First-principles data

With DFT-r2SCAN, we obtain for the (101) facet of YAuAl intermetallic (space group Pnma, No. 62) (Y2Au-terminated, with Al beneath) an outward shift δz of outer Y atoms with respect to mid-slab of -0.09 Å and an outward shift δz of outer Au atoms with respect to mid-slab of -0.33 Å.
Calculations on a vacant Sc site in YScO2Se (space group P2_1/m, No. 11) with r2SCAN with HSE06 band edges yield a PL FWHM (300 K, electron capture, initial charge -2) of 0.48 eV.
With r2SCAN with HSE06 band edges, we obtain for a La-on-Ca substitution in calcium hafnium zirconium oxide Ca2HfZrO6 (space group P2_1/c, No. 14) (at the chemical potential limit most favorable to the defect) (remark: further charges may be stable) a defect formation enthalpy with the Fermi energy at midgap of -1.64 eV.
With DFT-r2SCAN, we obtain for Y8SiAs4S3(01-12) (space group R-3m, No. 166) (Y4SiAs2S-terminated, with Y4As2S2 beneath) a WF of 3.49 eV.
Calculations on the (110) surface of Tm3Ni6Al2 (space group Im-3m) (ending in Tm2Ni2Al2 over 2 Tm) with DFT-r2SCAN yield a WF of 3.85 eV.
With DFT-HSE06, we obtain for the (001) facet of lead zirconium oxide PbZrO3 (space group Pbam, No. 55) (Pb2O2-terminated, with 2 O beneath, from the bulk band edges) an electron affinity χ of 1.31 eV.
With DFT-HSE06, we obtain for CrPSe2S2 (space group C2/m, No. 12) a calculated monolayer band gap of 1.98 eV.
With r2SCAN+rVV10 with HSE06 band edges, we obtain for Rb vacancy in Rb2S2 (space group P-62m) (site 3g at 0.64 0 0.5, in the growth that favours it most) (remark: further charges may be stable) a defect formation enthalpy with the Fermi energy at midgap of 0.68 eV.
Calculations on Cu4CdZnSn2S8(110) (space group P-42m, No. 111) (Cu4S4-terminated, with CdZnSn2S4 beneath, from the bulk band edges) with DFT-HSE06 yield an electron affinity χ of 5.12 eV.
Calculations on an O-on-As substitution in HgIn4As4Se (space group R3m, No. 160) (at (0, 0, 0.05), Wyckoff 3a) with r2SCAN+rVV10 with HSE06 band edges yield a (+/0) CTL above the VBM of 0.30 eV and a donor ionization energy (+/0) of 0.00 eV.
Calculations on the (10-1) surface of La3AlCrS7 (space group P21) (ending in 0.5 S (out of LaS) over half a plane of Cr, S, S, LaS0.5 (out of LaS) and LaS, from the bulk band edges) with DFT-HSE06 yield an E_vac − E_VBM of 5.38 eV.
Calculations on Na3POS3(010) (space group Cmc2_1, No. 36) (Na2S-terminated, with NaS2 beneath, from the bulk band edges) with DFT-r2SCAN yield an electron affinity χ of 1.96 eV.
With DFT-HSE06, we obtain for Al on Si's site next to C on N's site in Si2N2O (space group Cmc21) a pairing energy for Al_Si (q = 0) + C_N (q = 0) -> (Al_Si–C_N) (q = 0) (positive means attraction) of 0.11 eV, a pairing energy for Al_Si (q = -1) + C_N (q = 0) -> (Al_Si–C_N) (q = -1) (positive means attraction) of -0.35 eV and a pairing energy for Al_Si (q = -1) + C_N (q = -1) -> (Al_Si–C_N) (q = -2) (positive means attraction) of -1.49 eV.
With DD-RSH-CAM, we obtain for a Sr-on-Ag substitution in silver gold oxide AgAuO2 (space group P2_1/c, No. 14) a (+/0) CTL above the VBM of 2.21 eV and a donor ionization energy (+/0) of 0.08 eV.
With r2SCAN+rVV10, we obtain for a neutral O vacancy in C6O10N10F2 (space group P21/c) (site 4e at 0.34 0.54 0.27, O-rich) an unrelaxed E_form of 1.76 eV and a net moment change of 0.0 μ_B.
Calculations on the (100) surface of NiP (space group Cmc21) (ending in P over Ni) with DFT-r2SCAN yield an outward shift δz of outer P atoms with respect to mid-slab of 0.07 Å.
Calculations on the (001) facet of ZnNi2O3(O2) (space group C2/m, No. 12) (NiO-terminated, with O beneath) with DFT-r2SCAN yield an outward shift δz of outer Ni atoms with respect to mid-slab of -0.09 Å and an outward shift δz of outer O atoms with respect to mid-slab of -0.02 Å.
With r2SCAN with HSE06 band edges, we obtain for a vacant I site in laurionite-type Pb(OH)I a (+/0) CTL above the VBM of 2.87 eV and a donor ionization energy (+/0) of 0.82 eV.
Calculations on the (101) facet of lanthanum magnesium germanide LaMgGe (space group P4/nmm, No. 129) (La-terminated, with Mg beneath) with DFT-r2SCAN yield a directionally averaged tensile surface stress of 1.1 N/m.
With DFT-r2SCAN, we obtain for the (211) surface of Ca (space group Im-3m) (ending in Ca over Ca) a surface energy per unit area of 0.56 J m⁻².
Calculations on the (10-10) facet of sodium platinum boride NaPt3B (space group P6/mmm, No. 191) (Na2Pt2-terminated, with B beneath and, on the other side, B-terminated, with 4 Pt beneath) with DFT-r2SCAN yield a surface energy averaged over both terminations of 1.55 J m⁻² and an isotropic part of the mean tensile surface stress of 0.9 N/m.
With r2SCAN+rVV10, we obtain for the (010) facet of barium gadolinium gold selenide BaGdAuSe3 (space group Cmcm, No. 63) (terminated by half a layer of Ba, with 2 Se beneath, from the bulk band edges) an electron affinity χ of 1.12 eV.
With r2SCAN with HSE06 band edges, we obtain for an O self-interstitial in YBS3O12 (space group C2/c, No. 15) a zero-phonon transition energy for hole capture by the q = -2 defect of 3.97 eV, a dFC (hole capture, initial charge state -2) of 1.27 eV, a mean phonon energy of the q → q + 1 hole-capture transition with q = -2 of 87 meV, a Huang–Rhys factor (lower bound) for hole capture in the -2 charge state of 14.5, a classical barrier ΔEb for non-radiative hole capture in the -2 charge state of 1.44 eV and a luminescence band maximum for radiative capture of a hole by the defect with charge -2 of 2.71 eV.
Calculations on the copper nickel telluride CuNiTe (space group C2/m, No. 12) with r2SCAN+rVV10 yield a formation energy from the elements of -0.06 eV atom⁻¹.
With DFT-r2SCAN, we obtain for the (10-1) surface of α-Mg2V2O7 (space group P21/c) (ending in O over O, O and MgV) a filled surface-state position with respect to the VB maximum of 0.27 eV and a directionally averaged tensile surface stress of 0.7 N/m.
Calculations on As on Si's site next to C on O's site in α-quartz SiO2 (space group P3221) with PBE0 (remark: As_Si–C_O(-3) has rearranged away from the named sites; the host may rearrange around As_Si–C_O(-3); As_Si–C_O(-3) may not be converged; As_Si–C_O can rearrange into a lower defect) yield a (-/3-) CTL above the VBM of 7.35 eV.
With r2SCAN with HSE06 band edges, we obtain for a Nb-on-Si substitution in Zn2Si2As3P (space group C2, No. 5) (at the chemical potential limit most favorable to the defect) an E_f(q = +1, EF = E_VBM) of 1.69 eV, an E_f(q = 0, EF = E_VBM) of 2.21 eV, an E_f(q = -1, EF = E_VBM) of 3.46 eV and an E_f(q = -2, EF = E_VBM) of 5.85 eV.
Calculations on interstitial P in BaSi7P10 (space group P1) (in the growth that favours it most) with r2SCAN with HSE06 band edges (remark: further charges may be stable) yield a defect formation enthalpy with the Fermi energy at midgap of 1.52 eV.
With DFT-r2SCAN, we obtain for the (102) surface of Sr3Sc2O5Te (space group P4/mmm) (ending in half a plane of Sr over O) a filled surface-state position with respect to the VB maximum of 0.52 eV, an E_CBM − ESS (lowest unoccupied surface state) of 0.55 eV and a directionally averaged tensile surface stress of 1.2 N/m.
With r2SCAN+rVV10, we obtain for the chromium selenide CrSe2 (space group P6_3/mmc, No. 194) an energy per unit area required to peel a layer from the bulk of 20.5 meV/Å², an energy per atom required to isolate a layer from the bulk of 64 meV atom⁻¹, an E_exf (lower-energy stacking) of 21.3 meV/Å² and an ionization potential (IP) of the isolated layer of 5.95 eV.
Calculations on a neutral vacant B site in Ba3B6O11F2 (space group P2_1, No. 4) (Wyckoff 2a, (x, y, z) = (0.29, 0.38, 0.2), B-rich chemical potentials) with DFT-r2SCAN yield an unrelaxed E_form of 11.08 eV and a net moment change of 1 μ_B.
With DD-RSH-CAM, we obtain for Mn on W's site in SrWON2 (space group P1) (site 1a at 0.1 0.16 0.61) (remark: further charges may be stable) a (-/2-) CTL above the VBM of 0.85 eV and a (-/2-) CTL below the CBM of 0.67 eV.